Task: estimate the r²SCAN+U+rVV10 result for Cu2Ag2Cl7 (P-1).
Answer: formation enthalpy -0.57 eV per atom

Task: estimate the r²SCAN+rVV10 shifted to the HSE06 gap result for Ce2LaK3Se6 (C2/m).
Answer: index of refraction at 589 nm for light polarized perpendicular to the ab-plane 2.05, refractive index na at 589 nm 2.17 and index of refraction for b-polarized light (589 nm) 2.17

Task: estimate the HSE06 result for UTl2CsCl6 (R3).
Answer: calculated smallest valence-to-conduction band separation at the same k-point 2.88 eV

Task: estimate the r²SCAN+rVV10 result for IO2 (P2_1/c).
Answer: CBM effective mass 1.10 m_0

Q: What does r²SCAN give for In2Au3Pd (C2/m)?
A: The Fermi-level density of states g(EF) in the presence of SOC is 0.29 per eV per atom.

Task: estimate the r²SCAN+rVV10 result for In2BaAs (P4mm).
Answer: g(EF) 0.22 per eV per atom

Q: What does r²SCAN give for In3Pd4Y2 (Cmce)?
A: The V/N is 20.3 Å³/atom.

Q: What does r²SCAN+U give for Co2LaSr3O8 (Cm)?
A: The VB1–VB2 splitting in the spin channel of the VBM is 0.06 eV.

Q: What does r²SCAN give for Al4FeY (P2_1/m)?
A: The V/N is 17.4 Å³/atom.

Q: What does r²SCAN give for ZnIrF6 (R-3)?
A: The K0 is 39 GPa.

Task: estimate the r²SCAN result for NiAu2Ga2 (P21/m).
Answer: average Bader volume of Ni 11.8 Å^3, average Bader volume of Au 20.7 Å^3 and average Bader volume of Ga 13.3 Å^3

Task: estimate the r²SCAN result for Nb4C2BiS (P-6m2).
Answer: optical absorption per unit volume of a small spherical particle in water between 400 and 700 nm 18 μm²/μm³ and optical absorption per unit volume of a small spherical particle in water between 700 and 1350 nm 3.6 μm²/μm³

Q: What does r²SCAN give for the 193Ir Mössbauer spectrum of CaRuIrGe2 (I-4m2)?
A: The isomer shift at Ir nuclei with respect to a metallic Ir absorber is -0.54 mm/s.

Task: estimate the r²SCAN result for RuNiY2 (Amm2).
Answer: Im ε_inter at ħω = 3 eV 15 and Im ε_inter at ħω = 5 eV 6.7

Q: What does r²SCAN give for ordered Ba0.375Sr0.125Ca0.5 (Pmn2_1)?
A: The bulk resistivity times mean free path along the axis where the product is largest is 226 ×10⁻¹⁶ Ω m² and the current spin polarization is 91 %.

Q: What does HSE06 give for C8H5BrO3 (P2_1/c)?
A: The calculated smallest valence-to-conduction band separation at the same k-point is 3.10 eV and the calculated Eg (with SOC) is 3.09 eV.